Calculated properties

Within SevenNet-0 (machine-learned potential), AlGa4PSb4 [No. 160] is found to have a compression modulus of 44 GPa. Within MACE-MPA-0+D3(BJ) (machine-learned potential), W2Sr3O9 [No. 166] is found to have a compression modulus of 123 GPa. Within PBEsol, In4TiSc3 [No. 139] is found to have a compression modulus of 80 GPa. Within PBEsol, YLaSeTe [No. 160] is found to have a compression modulus of 71 GPa. InBaGeH [No. 156] was studied in PBEsol, where its compression modulus equals 44 GPa. LaFI2 [No. 194] was studied in rVV10, where its compression modulus equals 29 GPa. In3TlBr4 [No. 65] was studied in MACE-MPA-0 (machine-learned potential), where its compression modulus equals 20 GPa. Within PBEsol, Ta6MoRh [Cmmm] is found to have a compression modulus of 230 GPa. Within PET-OMat-S (machine-learned potential), InZn2PN4 [No. 31] is found to have a compression modulus of 154 GPa. YSi2NbO8 [No. 119] was studied in PET-OMAD-S (machine-learned potential), where its compression modulus equals 200 GPa. Within HISS, Ti3Zn [Pm-3n] is found to have a compression modulus of 128 GPa. Al5TaTi2 [No. 25] was studied in MACE-MPA-0 (machine-learned potential), where its compression modulus equals 140 GPa.